Computed values

formula, system, theory, d_min(B–N) at the defect [Å], d_min(Be–N) at the defect [Å]
gallium(III) nitride, "B incorporated on the Ga sublattice complexed with interstitial Be (B_Ga–Be_i), Cs geometry, charge q = +2", RPBE at r²SCAN's lattice, 1.460, 1.646